First-principles data

B5 In1 P6 [R3, No. 146] / DFT-r2SCAN / heat of formation -0.20 eV per atom